Simulation summary

Within DFT (r2SCAN), Ni4Co3Zr2 (Fmmm) is found to have a magnetization of 0.44 T and a spin polarization at the Fermi level of -24 %.

Within DFT (r2SCAN), Os3Ba2KO12 (R-3m) is found to have a magnetization of 0.046 T and a spin polarization at the Fermi level of -95 %.

Within DFT (r2SCAN), Cu2PbTlF8 (I-4) is found to have a magnetization of 0.069 T and a spin polarization at the Fermi level of -100 %.

Pt8NiMo2 (C2/m) was studied in DFT (r2SCAN), where its magnetization equals 0.075 T and its spin polarization at the Fermi level equals -9 %.

Within r2SCAN+rVV10, Pu3MnRb4S8 (R-3m) is found to have a magnetization of 0.24 T and a spin polarization at the Fermi level of 100 %.

Within DFT (r2SCAN), RbEu4F10 (I4/mmm) is found to have a magnetization of 1.25 T and a spin polarization at the Fermi level of 100 %.

Zr2Mn5AlB2 (P4/mbm) was studied in DFT (r2SCAN), where its magnetization equals 0.85 T and its spin polarization at the Fermi level equals -67 %.

Fe5VHf2B2 (P4/mbm) was studied in DFT (r2SCAN), where its magnetization equals 0.030 T and its spin polarization at the Fermi level equals -26 %.